As4La2NiPd3 (space group P-4m2); r²SCAN; field gradient Vzz (La): 0.39 ×10²¹ V/m²; field gradient's asymmetry (La): 0.19; quadrupole coupling size (La): 1.96 MHz; highest NQR line (La): 0.417 MHz; field gradient Vzz (Ni): 0.52 ×10²¹ V/m²; field gradient's asymmetry (Ni): 0.00
O5PW (space group P2_12_12_1); r²SCAN+U; field gradient Vzz (W): -5.44 ×10²¹ V/m²; field gradient's asymmetry (W): 0.59; field gradient Vzz (P): 1.10 ×10²¹ V/m²; field gradient's asymmetry (P): 0.51
CaPd4Sc3 (space group P4/mmm); r²SCAN; field gradient Vzz (Ca): -2.64 ×10²¹ V/m²; field gradient's asymmetry (Ca): 0.00; quadrupole coupling size (Ca): 2.60 MHz; highest NQR line (Ca): 0.558 MHz
AgAuCs4P2 (space group C2/m); r²SCAN+rVV10; field gradient Vzz (P): -3.43 ×10²¹ V/m²; field gradient's asymmetry (P): 0.35
Cs2IN3 (space group P4/mbm); r²SCAN+rVV10; field gradient Vzz (Cs): 0.30 ×10²¹ V/m²; field gradient's asymmetry (Cs): 0.00; quadrupole coupling size (Cs): 0.025 MHz; highest NQR line (Cs): 0.005 MHz; field gradient Vzz (I): 2.17 ×10²¹ V/m²; field gradient's asymmetry (I): 0.15
Ge3Pd5Sr (space group Cmcm); r²SCAN; field gradient Vzz (Sr): 0.96 ×10²¹ V/m²; field gradient's asymmetry (Sr): 0.65; quadrupole coupling size (Sr): 7.10 MHz; highest NQR line (Sr): 1.14 MHz
K6O(PO4)Cl (space group F-43m); r²SCAN; field gradient Vzz (K): 4.77 ×10²¹ V/m²; field gradient's asymmetry (K): 0.45; quadrupole coupling size (K): 6.95 MHz; highest NQR line (K): 3.59 MHz; field gradient Vzz (P): 0.00 ×10²¹ V/m²; field gradient Vzz (Cl): 0.00 ×10²¹ V/m²
Pd8Sn2Sb (space group Immm); r²SCAN; field gradient Vzz (Sn): -3.14 ×10²¹ V/m²; field gradient's asymmetry (Sn): 0.54; field gradient Vzz (Sb): 4.95 ×10²¹ V/m²; field gradient's asymmetry (Sb): 0.77; quadrupole coupling size (Sb): 65.1 MHz; highest NQR line (Sb): 17.9 MHz